Computed values

the reaction MoO(OH)* → MoO* + OH* on Mo/N-terminated β-Mo2N(001) by rev-vdW-DF2 (remark: this method missed its lab check) -> activation energy from the adsorbed reactant 1.45 eV
the aqueous cleavage of the Si-Si bond of SiH3-SiH3 (a cluster model of silicon) by water (helped by F⁻), 3 further explicit waters, etchant at 1 mol/L, direct path with no adduct by ωB97M-V/C-PCM//B3LYP-D4 (remark: this method missed its lab check; rough, as its top isn't a saddle) -> maximum Gibbs energy rise from the reactants or any minimum to a later transition state at 25 °C 98.1 kJ/mol, per-bond log10 TST rate (rate in s⁻¹) for 1 M etchant at T = 25 °C -4.4
thermal ALD of Ru on Ru(0001) from Ru(PF3)5, then CH3CH2I, then H2, doses: 10 Pa for 2 s then 100 Pa for 10 s then 100 Pa for 10 s, with 5 s purges by a mean-field microkinetic model on r²SCAN+rVV10//rev-vdW-DF2 (worse than guessing on published processes) (remark: this model missed its lab check; no growth of Ru, with solid C favoured; that may be false, as this functional puts deposition too far uphill) -> net Ru atom uptake per ALD cycle at 200 °C 0.00 atoms/nm², net Ru atom uptake per ALD cycle at 300 °C 0.00 atoms/nm²
gaseous ZrCp, name: (cyclopentadienyl)zirconium by ωB97X-D3(BJ) (remark: a ground state's spin is unsure) -> center–ligand internuclear distance R(Zr–C) 2.413 Å
gas-phase reaction SiCl3(NHtBu) → SiCl3(NH2) + Me2C=CH2 by transition-state theory on ωB97M-V//PBE0-D3(BJ) (remark: not checked against measurements) -> log10 k∞ (s⁻¹) at 200 °C -16.3, log10 k∞ (s⁻¹) at 300 °C -11.0, log10 k∞ (s⁻¹) at 400 °C -7.3
the aqueous cleavage of the Si-Si bond of SiH2-Si on an edge of a ten-atom cage cut from silicon and capped with H, as on a (100) face (a cluster model of silicon) by OH⁻, 3 further explicit waters, etchant at 1 mol/L, associative path by r²SCAN-D4/SMD//B3LYP-D4 (remark: this method missed its lab check) -> Gibbs energy ΔG of the post-reactive complex relative to the reactants at infinite separation (25 °C) -45.3 kJ/mol
In-doped wurtzite AlN with In on 33.3% of cation sites, (0001) film, in-plane biaxial strain -1%, a single quasi-random Al32In16N48 configuration by r²SCAN+rVV10 -> Bader charge of Al (average) 2.50 e, Bader charge of In (average) 1.55 e, Bader charge of N (average) -2.18 e
the gas-phase dissociative electron attachment e⁻ + Mo(NtBu)2Br → Mo(NtBu)Br + NtBu⁻ by PBE0-D3(BJ)//ωB97X-D3(BJ) (remark: not checked against measurements) -> minimum energy thermochemically required for the reaction at 0 K 4.09 eV